First-principles data

SiOH adsorbed on Ru(0001) by rev-vdW-DF2 -> shortest adsorbate-to-substrate Si–Ru bond distance 2.35 angstrom, O–H bond length in the adsorbate 0.97 angstrom, O–Si bond length in the adsorbate 1.64 angstrom
interstitial H near the interface of pseudomorphic Si0.75Ge0.25 on Si(001), 4.1 Å into the Si from interface 1, bonded to 2 Si at charge +1, bonded to 1 Si at charge -1, Fermi level at the VBM of Si0.75Ge0.25, against H2 molecules by r²SCAN (remark: one site in one model; its depth differs with its charge; not checked against measurements) -> defect formation energy in charge state +1 1.32 eV
α-quartz SiO2(0001) with 9.7 F per nm², etch step (*O)2SiF2 + CH3F(g) → (*O)SiF3 + *OCH3 (CH3F breaking the Si-O back bond), 1.44 nm² cell by r²SCAN+rVV10 -> out-of-plane dipole change per cell at the transition state (relative to the surface before reaction, positive outwards) 0.44 e Å, outward dipole moment of the cell with the products adsorbed, relative to the unreacted surface 0.15 e Å
ScAl7N8 (Cm), interstitial B, an ordered alloy by r²SCAN with HSE06 band edges (remark: a lower state may be missing; a charge may not be stable; a further charge may be stable) -> q_min (lowest stable charge state) -3 e
Hf0.5Zr0.5O2 in the monoclinic P21/c phase, clamped to the polar phase's (001) plane at -1% biaxial strain, in its own lowest orientation, one quasi-random Hf16Zr16O64 cell by GGA-PBEsol (remark: not checked against measurements) -> minimum pseudocubic lattice parameter 4.984 angstrom, b_pc (a_pc ≤ b_pc ≤ c_pc) 5.190 angstrom, longest pseudocubic axis 5.313 angstrom
tetragonal (P42/nmc) phase of Hf0.5Zr0.5O2 doped with Sc on 12.5% of cation sites, with 3.12% of the O sites vacant for charge compensation, clamped to the polar phase's (111) plane at +2% biaxial strain, in its own lowest orientation, one quasi-random Hf14Zr14Sc4O62 cell by r²SCAN+rVV10 (remark: the tetragonal cell is distorted, and is tetragonal only on average) -> effective coordination number of Sc 6.1, mean bond length around Sc 2.135 angstrom, effective coordination number of Hf 6.7, mean bond length around Hf 2.136 angstrom, effective coordination number of Zr 6.4, mean bond length around Zr 2.144 angstrom
diffusion of the Ti self-interstitial along the coherent interface of C54 TiSi2(001) with O-terminated α-quartz SiO2(0001), matched at 1:1 surface cells, rotated by 0.1°, SiO2 strained by -2.9% and -3.4%, with a the shortest axis and c the longest by RPBE (remark: the same calculation in r2SCAN missed its lab check; an idealized interface; metastable, as the host can rebuild around the defect; not relaxed in its magnetic state) -> defect segregation energy, E_seg, from the TiSi2 bulk to the boundary (negative for attraction) -2.79 eV
one Pd atom on free-standing monolayer 1H-WSe2 with two neighbouring Se vacancies in the upper face, where it lands from above by r²SCAN+rVV10 -> q_Bader(Pd) -0.30 e, site-projected moment of Pd (Hirshfeld scheme) 0.00 μB, total spin magnetic moment 0 μB, closest Pd–W distance 2.62 angstrom
pristine TiN(100), reaction RuCp2 → C10H9Ru* + H* (by C-H scission, on the surface's metal atoms; RuCp2 = bis(cyclopentadienyl)ruthenium) at a full inhibitor layer of bis(dimethylamino)dimethylsilane (bound by SiMe2(NMe2)2 → SiC4H12N* + C2H6N*; 1.1 per nm²), 1.78 nm² cell, gas at 10 Pa by transition-state theory on optB88-vdW//r²SCAN+rVV10 (remark: not checked against measurements; its electronic state is in doubt; with estimated vibrations) -> E_a(from adsorbed state, 250 °C) in the Arrhenius rate law 1.73 eV, log10 of the first-order rate constant for reaction of the adsorbed species, in s⁻¹, at 250 °C -3.9
pseudomorphic Si0.5Ge0.5(001)-2×1 on the Si lattice (−2.0% strain), with co-adsorbed H on sites surrounding the reaction site, reaction Ge2H6(g) → GeH3* + GeH3* (dissociative adsorption) at the two atoms of one dimer (bare Ge and bare Ge), 2.36 nm² cell by HSE06-D3(BJ)//r²SCAN+rVV10 (remark: r2SCAN+rVV10 missed its lab check on barriers; one random arrangement of the alloy) -> E_a (relative to the adsorbed state) 1.01 eV, apparent activation energy (TS relative to the separated reactants) 0.32 eV, overall energy barrier (largest rise from any state to a later one) 1.01 eV
Fe atom dissolved interstitially in amorphous SiO2, mean over cells' lowest sites by PBEsol on r²SCAN geometries (remark: not checked against measurements; a learned potential made the glass) -> (2+/+) CTL above the VBM 2.15 eV, (+/0) CTL above the VBM 3.13 eV, (0/-) CTL above the VBM 4.56 eV
PtSi (Pnma), free-standing 0.74 nm diameter [100] nanowire, 16 atoms per repeat, as Pt8Si8, 300 K, current along the wire by PBEsol on rescaled r²SCAN geometries (remark: not checked against measurements; partly reconstructed from the ideal cut; gapped, so only thermal carriers conduct and the value is very unsure) -> Sharvin conductance 0.275 G₀, ballistic conductance per unit area 0.0500 ×10¹⁵ S/m², specific ballistic conductance (G/A) divided by its bulk value 0.111, relative conductivity σ/σ_bulk (constant-τ approximation, same τ for both) 0.0216